Simulation summary

(-111) surface of monoclinic HfO2, hydroxylated with 2.3 terminal and 2.3 bridging OH groups per nm², after addition of 0.8 HF per nm², recoil ejection of F from the surface, F coordinated to 1 Hf of the surface, topmost atom 0.16 Å higher, F kicked straight out along the normal, lateral cell area 1.31 nm², 0 K | r2SCAN molecular dynamics (remark: not checked against measurements; it probably comes clear as an ion, and the cost of making it neutral is counted) | estimated asymptotic outward kinetic energy of F for an initial recoil energy of 8.036 eV 0.19 eV